Q: What does r2SCAN+rVV10 shifted to the HSE06 gap give for Sr2PaScBi4 in P2/m, No. 10?
A: The n∞ is 4.21, the electronic part of the relative permittivity (εel) is 17.7, the n(589 nm) is 3.27, the long-wavelength birefringence is 0.556, the birefringence at 589 nm is 0.676 and the direct absorption onset at α = 1 μm⁻¹ is 0.61 eV.

Q: What does r2SCAN+rVV10 shifted to the HSE06 gap give for PaS2Cl in Cmcm, No. 63?
A: The n∞ is 3.00, the electronic part of the relative permittivity (εel) is 8.98, the n(589 nm) is 3.32, the long-wavelength birefringence is 0.858, the birefringence at 589 nm is 0.857 and the direct absorption onset at α = 1 μm⁻¹ is 1.37 eV.

Task: estimate the r2SCAN shifted to the HSE06 gap result for CdIn2F8 in C2/m, No. 12.
Answer: n∞ 1.50, electronic part of the relative permittivity (εel) 2.26, n(589 nm) 1.52, long-wavelength birefringence 0.028, birefringence at 589 nm 0.029 and constringence 68

Q: What does r2SCAN shifted to the HSE06 gap give for Nd3Si2O8Cl in C2/c, No. 15?
A: The n∞ is 1.84, the electronic part of the relative permittivity (εel) is 3.39, the n(589 nm) is 1.86, the long-wavelength birefringence is 0.028, the birefringence at 589 nm is 0.030 and the constringence is 54.

Task: estimate the r2SCAN shifted to the HSE06 gap result for PtSbAs in P213, No. 198.
Answer: n∞ 5.11, electronic part of the relative permittivity (εel) 26.1, n(589 nm) 5.42, direct absorption onset at α = 1 μm⁻¹ 0.80 eV, calculated offset of the absorption onset above the band gap 0.45 eV and direct absorption onset at α = 10 μm⁻¹ 1.11 eV

Q: What does r2SCAN shifted to the HSE06 gap give for Sr2ZnRhO6 in P21/c?
A: The n∞ is 3.09, the electronic part of the relative permittivity (εel) is 9.53, the n(589 nm) is 2.17, the long-wavelength birefringence is 0.034, the birefringence at 589 nm is 0.265 and the direct absorption onset at α = 1 μm⁻¹ is 1.40 eV.

Q: What does r2SCAN+U shifted to the HSE06 gap give for FeIn2AlO6 in R3, No. 146?
A: The n∞ is 2.03, the electronic part of the relative permittivity (εel) is 4.11, the n(589 nm) is 2.09, the long-wavelength birefringence is 0.064, the birefringence at 589 nm is 0.069 and the constringence is 23.

Task: estimate the r2SCAN+U shifted to the HSE06 gap result for RbIn2CrF6 in Pnnm, No. 58.
Answer: n∞ 1.73, electronic part of the relative permittivity (εel) 3.01, n(589 nm) 1.78, long-wavelength birefringence 0.038, birefringence at 589 nm 0.042 and constringence 21